First-principles data

- In-Zn-O in the amorphous phase (In:Zn at. ratio 2:1), Zn atom (bonded to 4 O; 3.98 Å from the defect) at an O vacancy holding one H (charge +1; as H on metal; the missing O was bonded to 3 In; nearest metals In at 2.0 Å, In at 2.1 Å, In at 2.8 Å, In at 3.3 Å and In at 3.7 Å): HSE06 on r²SCAN geometries (remark: such values missed their lab check; a learned potential made the glass) QCC C_Q for Zn-67 -25.8 MHz
- the reaction Rh(EtCp)(cod)* → Rh(cyclo[C(CHCH3)CHCHCHCH])(cod)* + H* on Rh(111) precovered with 1.3 (EtCp) per nm², 1.57 nm² cell, cod: 1,5-cyclooctadiene: RPBE//rev-vdW-DF2 (remark: the reactant is unbound in this method, so this means little) transition-state energy relative to the adsorbed reactant 1.23 eV
- gaseous AlMe(OSiMe3), name: methyl(trimethylsiloxo)aluminium: ωB97M-V//ωB97X-D3(BJ) Al 3s character of the excess-electron orbital in the relaxed anion 38 %, Al 3p character of the excess-electron orbital in the relaxed anion 33 %, C 2p character of the excess-electron orbital in the relaxed anion 11 %, share of the attached electron's orbital in the relaxed anion not accounted for by the isolated atoms' occupied shells 6 %, root-mean-square radius of the excess electron's orbital at the optimized anion geometry 2.1 angstrom
- a Si dangling bond (backed by three O) near the interface of SiO2 on Si0.5Ge0.5(001) strained to Si, 3.6 Å into the amorphous SiO2 from interface 2, total charge 0, reaction: Si• + H2 → Si-H + H: DFT-r2SCAN (remark: one path at one site in one model; the same calculation in HSE06 missed its lab check) energy of the initial state with respect to the neutral dangling bond plus free H2 -0.02 eV, apparent activation energy relative to the separated neutral dangling bond and gas-phase H2 0.44 eV, EFS − E(DB⁰) − E(H2, gas) 0.37 eV, ΔE_rxn (separated reactants → separated products) 0.44 eV
- Pb2ZrTiO6 in R3m, substitutional niobium on the titanium site (Nb_Ti): DFT-r2SCAN (remark: this charge state isn't settled) nearest-neighbour distance dNN of Nb (neighbour: O), charge 0 1.92 angstrom, niobium displacement from the lattice site in the 0 charge state 0.02 angstrom
- gas-phase reaction CH3C(CH2)NC(CH3)NC(CH3)CH3 → CH3C(CH2)NCCH3 + CH3C(CH3)N: rev-vdW-DF2//PBE0-D3(BJ) (remark: not checked against measurements) reaction enthalpy ΔrH at T = 298 K 323.7 kJ mol⁻¹
- In-Ga-Zn oxide (amorphous, 5:1:6 metal atomic ratio), Zn atom (neighbours O at 1.85, 1.96, 1.98 and 2.33 Å; nearest metal In at 2.70 Å; 2.7 Å from the defect) at an O vacancy (charge +2; the missing O was bonded to 3 In and 1 Zn; nearest metals In at 2.4 Å, In at 2.5 Å, Zn at 2.7 Å, In at 2.9 Å and Zn at 3.1 Å): DFT-r2SCAN (remark: not checked against measurements; a learned potential made the glass; without the cell's charged background, about 0.2 eV higher per unit of positive charge; with the core hole its sign may differ) Zn 1s binding energy shift without final-state effects, relative to the Zn average in the defect-free film 0.72 eV, initial-state Zn 1s core-level binding energy shift relative to the same atom in the defect-free structure 0.71 eV
- gas-phase reaction GeCl2(PMe3) → GeCl2 + PMe3: r²SCAN-D4//PBE0-D3(BJ) (remark: not checked against measurements) BDE_298 116.3 kJ mol⁻¹